DFT results

La2RhPd3Si4 (P-4m2) by r2SCAN → ρ × λ (worst axis) 70.5 ×10⁻¹⁶ Ω m²